Computed values

| compound | space group | experiment | theory | remark | E<sub>f</sub> [eV/atom] |
|---|---|---|---|---|---|
| K2SnH6 | Fm-3m | - | DFT (r2SCAN) | - | 0.0 |
| In1 La1 Te2 | R3m | - | RPA@r2SCAN | - | -1.1 |
| Mg1 N2 V1 | R-3m | - | MACE-MPA-0 (machine-learned potential) | - | -1.0 |
| Hf1 O8 Pb1 Sr4 | P2/m | - | DFT (r2SCAN) | - | -2.8 |
| Ca1 Ge2 Mg1 P4 | I-4 | - | r2SCAN+SOC | - | -0.5 |
| B2 Ga1 N1 Sb2 | P3m1 | - | MS2 | doubtful: it includes the strain energy of another functional's geometry | 0.2 |
| Ag2ZnSiS2Se2 | Fmm2 | - | DFT (r2SCAN) | - | -0.5 |
| Mg1 Mo1 O4 | Cmcm | Mg1 Mo1 O4 (C2/m): formation enthalpy -1401.2 kJ/mol, or -2.4205 eV/atom (298 K) | rVV10 | - | -2.5 |
| Ge1 Zn3 | Pm-3m | - | DFT-PBEsol | - | 0.1 |
| Hg2 Mg1 Pb2 S5 | Imm2 | - | DFT (r2SCAN) | - | -0.6 |
| MoTa2W3 | P-3m1 | - | DFT (LDA) | doubtful: it includes the strain energy of another functional's geometry | -0.1 |
| Y4Al3GaO12 | P-1 | - | r2SCAN+rVV10 | - | -3.6 |
| Ag2 Pb1 S2 Te1 | Imm2 | - | DFT-PBEsol | - | -0.1 |
| ordered Mg<sub>0.25</sub>Cd<sub>0.25</sub>Hg<sub>0.5</sub>Te | I-42m | - | DFT (LDA) | - | -0.4 |
| Al1 N2 Y1 | P2/m | - | DFT (r2SCAN) | - | -1.4 |
| ordered Mg<sub>0.75</sub>Hg<sub>0.25</sub>Se<sub>0.5</sub>Te<sub>0.5</sub> | P3m1 | - | AM05 | - | -0.8 |
| As1 K1 Li2 | Pmmn | - | MACE-MPA-0+D3(BJ) (machine-learned potential) | - | -0.6 |
| ordered Cd<sub>0.25</sub>Zn<sub>0.75</sub>S<sub>0.25</sub>Te<sub>0.75</sub> | Amm2 | - | OFR2 | - | -0.6 |
| Fe2PtPd | P4/mmm | - | TPSS | doubtful: it includes the strain energy of another functional's geometry | -0.1 |
| PdTeSe | P3m1 | - | DFT (r2SCAN) | - | -0.3 |
| Au1 Cu3 In2 | Amm2 | - | hybrid DFT (HSE06) | - | -0.1 |
| I1 La1 Na2 O6 | R-3 | - | MACE-MPA-0 (machine-learned potential) | - | -1.8 |
| CaMgAsCl | R-3m | - | r2SCAN+D3(BJ) | - | -1.8 |
| ordered Sn<sub>0.25</sub>Ge<sub>0.5</sub>Si<sub>0.25</sub>O<sub>2</sub> | Immm | - | DFT-PBEsol | - | -2.0 |